Calculated properties

1. m-HfO2, (Ta_Hf–H_i) defect complex, μ_tot(q = +1) = 1 μB, μ_tot(q = 0) = 0 μB, q = +1 in a metastable atomic configuration: DD-r²SCAN (remark: one charge is never the lowest (negative U); a lower electronic state was found; the carrier changes its orbital on the way; one vibration describes it poorly; such barriers missed their lab check, and real ones can be far lower) Marcus barrier for electron capture in charge state +1 0.01 eV
2. amorphous InGaZnO_x (In/Ga/Zn molar ratio 1/2/1), Ga atom (bonded to 4 O; 2.68 Å from the defect) at interstitial H (charge -1; as a hydroxyl; nearest metals In at 2.6 Å, In at 2.6 Å, Ga at 2.7 Å, Ga at 2.8 Å and Ga at 3.0 Å): LAK on r²SCAN geometries (remark: such values missed their lab check; a learned potential made the glass; metals trap two of the electrons, and in HSE06 such forms are almost never as stable as charge +1; includes a lasting rearrangement of the glass) quadrupole interaction constant C_Q of the ⁷¹Ga nucleus 22.1 MHz
3. amorphous In-Ga oxide (In:Ga = 3:1), O atom (bonded to 3 In at 2.08 to 2.24 Å), defect-free, quenched sample 6: LAK on r²SCAN geometries (remark: such values missed their lab check; a learned potential made the glass) nuclear quadrupole coupling constant C_Q of ¹⁷O 4.54 MHz
4. the aqueous oxidation of the Si-Si bond of SiF3-SiF3 (a cluster model of silicon) by peracetic acid, 3 further explicit waters, etchant at 1 mol/L, multistep oxidation: ωB97M-V/C-PCM//B3LYP-D4 (remark: this method missed its lab check; the change with temperature is unreliable) common logarithm of the transition-state theory (TST) rate per bond per second in 1 molar etchant at 80 °C 8.6
5. a-Hf2Si2O5N2, one He atom, most stable site in a single supercell, center 2.69 Å from the nearest unperturbed host atom, shortest guest–host distance d(He–O) = 2.70 Å: PBE0-D3(BJ) on r²SCAN+rVV10 geometries (remark: not checked against measurements; a learned potential made the glass) dissolution energy (referenced to the free gas, negative if favorable) -0.02 eV
6. clean W(110), band of the C-H stretch of CH bonded to two C and W (mixed with the C-H stretch of CH bonded to two C and two W; 2 modes per cell) at the reacting site after the step RuCp2 → Ru(C5H5)* + C5H5*, 1.1 nm² surface cell: rev-vdW-DF2 (remark: the product may have lower forms) avg. bond length (stretching bonds) 1.093 Å
7. reaction Al(acac)* → Al* + acac* on Al/Cu-terminated η2-CuAl(001) (axes b < c < a), acac: acetylacetonate: RPBE//rev-vdW-DF2 (remark: this method puts whole depositions too far uphill) ΔrE for separately adsorbed species -0.03 eV
8. wurtzite AlN (P63mc), Be on Al's site next to a vacancy of N, in its lowest form at each charge: DFT-HSE06 (remark: not checked against measurements) CTL (+1/0) referenced to the valence band edge, cell volume changed hydrostatically by -1.5% 1.605 eV, CTL (+1/0) referenced to the valence band edge, cell volume changed hydrostatically by +1.5% 1.758 eV, (+1/0) charge transition level above the VBM at -2% biaxial strain in the (001) plane 1.710 eV, (+1/0) charge transition level above the VBM at +2% biaxial strain in the (001) plane 1.659 eV, defect level E(+1/0) − Ev in the most stable orientation, uniaxially stressed along [100] to -1% strain 1.683 eV, defect level E(+1/0) − Ev in the most stable orientation, uniaxially stressed along [100] to +1% strain 1.671 eV
9. the reaction CCHCHCCO* → CCHCHC* + CO* on Pt(111): r²SCAN+rVV10//rev-vdW-DF2 (remark: the same calculation in rev-vdW-DF2 missed its lab check) barrier height from the adsorbed reactant to the transition state 0.59 eV
10. P42/nmc tetragonal ZrO2 containing 6.25% tin on the metal sites, on a (111) polar-phase template at +2% epitaxial strain, in its own energetically favored orientation, one Zr30Sn2O64 quasirandom configuration: r²SCAN+rVV10 (remark: not checked against measurements; the tetragonal cell is distorted, and is tetragonal only on average) calculated Eg (counting any defect levels) 4.6 eV
11. gas-phase ligand exchange Al(CH3CH(CH3)O)(CH3)2 + In(CH3)3 → Al(CH3)3 + In(CH3CH(CH3)O)(CH3)2: CCSD(T)//ωB97X-D3(BJ) (remark: not checked against measurements) enthalpy change from reactants to products at 298 K 72.3 kJ/mol
12. cubic diamond (C), Y_C, total spin moment of 0 μB in the +1 charge state and 1 μB in the 0 charge state: DFT-r2SCAN (remark: the spin is unsure; may be a broken-symmetry spin state; such values missed their lab check) luminescence band width at 0 K for capture of an electron by the defect with charge +1 0.17 eV, PL FWHM (0 K, hole capture, initial charge 0) 0.16 eV
13. Ta on Nb's site in amorphous Ni60Nb40, mean over sites: DFT-r2SCAN (remark: a learned potential made the glass) Ta Bader charge 0.81 e, Bader region volume of the Ta atom 15.8 Å³, m_Ta 0 μB, nearest-neighbour distance from Ta 2.60 Å
14. a free-standing (001) film of 6 cation layers cut from polar orthorhombic (Pca21) ZrO2, polar axis c, 1×2 cell, with 2 × (OH⁻ added on the positive face and H⁺ added on the negative face), doped with 1 Ta for Zr and 1 N for O per 53 Å² cell, dopants in the outermost cation layer at the polarization's negative face: one-shot HSE06 on r²SCAN+rVV10 orbitals and geometries (remark: not checked against measurements; sensitive to the arrangement of H; the k-mesh can miss a band edge) ionization energy I at the face with positive polarization charge 7.54 eV, IP (P⁻ surface) 7.77 eV, electron affinity of the positive polar surface 2.22 eV, Eea (negatively polarised face) 2.45 eV, calculated Eg (counting any surface states) 5.3 eV
15. 2H-MoSe2, Li_Mo: r²SCAN+rVV10 with HSE06 band edges (remark: such peaks were too low in GaN) emission maximum assuming radiative hole capture by a center of charge -2 0.85 eV
16. h-BN (P63/mmc), O on N's site next to a vacancy of B, at the measured lattice, charge -1, spin 1/2, about C2v symmetry, nucleus: B with 3 N at 1.44 to 1.46 Å, 3.8 Å from the atom with the most spin, mean of 2 alike: DD-PBE0 on HSE06 geometries isotropic hyperfine parameter a for ¹¹B 5.15 MHz, axial part b of the boron-11 hyperfine tensor (where A∥ = a + 2b) 0.71 MHz, CQ(¹¹B) 3.70 MHz, net spin within the atom's Voronoi cell 0.003 electrons
17. the aqueous equilibrium [Zr(OH)4(H2O)2] + C4H4O4 ⇌ [Zr(C4H2O4)(OH)2(H2O)2] + 2 H2O, ligand, in any protonation state: maleate: ωB97M-V/SMD//B3LYP-D4 with 12 explicit outer waters plus a DLPNO-CCSD(T) correction found without them (remark: not checked against measurements, and ωB97M-V/SMD's mean absolute error on binding constants is 2.5 log units) log10 equilibrium constant (25 °C) 9.0
18. ordered Hf0.5Zr0.5O2 (No. 7), (Al_Zr–Al_Zr) defect complex, polar orthorhombic phase, Hf and Zr in alternate (001) planes, charge -1, spin 1/2, about C1 symmetry, nucleus: Hf with 7 O at 2.03 to 2.32 Å, 2.21 Å from the atom with the most spin: DD-PBE0 on HSE06 geometries (remark: this charge is never the stable one) net spin within the atom's Voronoi cell -0.006 electrons
19. dissociation of adsorbed HCOOH into adsorbed COOH and H on the Rh(211) surface precovered with 1.7 MeCp ligands per nm², supercell area of 1.78 nm²: rev-vdW-DF2 (remark: not checked against measurements; the layer has a lower arrangement that the search missed) ΔrE for separately adsorbed species -0.74 eV
20. initially bare α-Al2O3(0001), after replacing 5.1 O per nm² by 2 Br each, 1.37 nm² cell: r²SCAN+rVV10 (remark: a rebuilt layer, which a real surface needn't reach; from a provisional projection) mean Br-Al ICOHP for added bromine bonded to 1 Al -6.67 eV, ICOBI-derived mean bond order of Br–Al bonds formed by added Br having 1 Al in the first coordination shell 0.90
21. O_i near the a-Al2O3/a-InGaZnO4 interface, depth 0.5 Å in amorphous InGaZnO4 measured from interface 2, bonds to 1 O and 1 Zn in the +2 charge state and to 1 Al, 2 In and 1 Zn in the -2 state: DFT-HSE06 (remark: one site in one model; its depth differs with its charge; this method missed its lab check) isotropic O-17 hyperfine coupling constant of the atom with the largest spin density, charge state -1 -41.1 MHz
22. second transition state in the aqueous cleavage of the Si-O bond of Si(OH)2F-OH by water, 3 further explicit waters, in pure water, associative path; at this point: 2 H transfers: ωB97M-V/SMD//B3LYP-D4 Wiberg index of the scissile Si–O bond to the leaving group 0.71, q_IAO(central Si) 1.91 e, net atomic charge of the leaving O from IAO population analysis -0.92 e
23. GaN(10-10) (clean surface), surface Ga atom (bonded to 3 N, and to C of the adsorbate; 0.1 Å below the adsorbate-free surface's top heavy atom) beside intact adsorbed acetylacetone (enol), adsorbate coverage of 1.01 per nm²: r²SCAN ΔSCF on r²SCAN+rVV10 geometries (remark: its lab check passed, but had no case like this; its calibration, in a metal, may not carry over; at best metastable, as a reacted form is lower) Ga 2p3/2 core-level binding energy (CLBE, from the surface's pre-adsorption vacuum level, aligned to one measured peak) 1122.03 eV
24. RuO2 (P42/mnm), interstitial F, most stable site, F taken from F2 gas: PBEsol on rescaled r²SCAN geometries (remark: not checked against measurements; run without spin, though r2SCAN would give the crystal moments) dissolution energy neglecting zero-point vibrations 1.73 eV, ZPE-corrected solution energy (ZPE from r2SCAN) 1.77 eV